Calculated properties

| formula | symmetry | theory | net moment [μB per atom] |
|---|---|---|---|
| Na4WMo3O14 | Cmc21 | r²SCAN+rVV10 | 0.00 |